DFT results

crystal & case & functional & remark & segregation energy relative to the film centre, negative if favourable [eV per Sr] \\
\hline
Pca2_1 ZrO2 (111) slab in vacuum (6 cation layers) & polarization along c, 1 OH⁻ added on the face P points toward and 1 H⁺ on the face it points away from, 1 Sr replacing Zr with 1 O vacancy per 46 Å² cell, dopants in the first cation layer of the face P points away from & one-shot HSE06 on r2SCAN+rVV10 orbitals and geometries & the same calculation in r2SCAN+rVV10 missed its lab check; includes a lasting rearrangement of the host; the doped film is only metastable with the dopants in the middle & -2.270 \\
a free-standing (001) film of 6 cation layers cut from antipolar orthorhombic (Pbca) Hf0.5Zr0.5O2 & indexed on a 10.0 × 5.2 × 5.1 Å cell, Hf and Zr in alternate planes, bare, doped with 1 Sr for Hf and 1 O vacancy per 53 Å² cell, dopants in the outermost cation layer & r2SCAN on r2SCAN+rVV10 geometries & the same calculation in r2SCAN+rVV10 missed its lab check; the doped film is only metastable with the dopants in the middle; includes a rearrangement of a face with the dopants in the middle & -2.223 \\